Computed values

O vacancy near the interface of SiO2 on 4H-SiC, polar (0001)/(000-1) faces, 3.1 Å into the amorphous SiO2 from interface 1, the Si face, (0001), of 4H-SiC against SiO2, total charge 0, reaction: Si-Si + H2O → Si-OH + H-Si by r²SCAN+rVV10 (remark: one path at one site in one model; a route with other bond changes is lower; more than one step, with one saddle converged; not checked against measurements) -> transition-state energy, ETS, with the bare neutral site and H2O in the gas phase as the energy zero 2.62 eV
normal Si-Si bond near the interface between Si(001) and Si4O5N2, 0.1 Å into the amorphous Si4O5N2 from interface 2, total charge 0, reaction: among the atoms of Si-Si + H2O, a step that breaks Si-Si and O-H and forms Si-H, Si-O and Si-H by RPBE (remark: one path at one site in one model; a more direct path may be much lower; not checked against measurements) -> transition-state energy, ETS, with the bare neutral site and H2O in the gas phase as the energy zero 2.68 eV
oxygen vacancy close to the Si(001)–SiO2 interface in structural model 2, 1.4 Å into the amorphous SiO2 from interface 1, total charge 0, reaction: Si-Si + H2O → Si-OH + H-Si by r²SCAN+rVV10 (remark: one path at one site in one model; not checked against measurements) -> transition-state energy, ETS, with the bare neutral site and H2O in the gas phase as the energy zero 1.01 eV, energy of the final state with respect to the neutral site plus free H2O -1.26 eV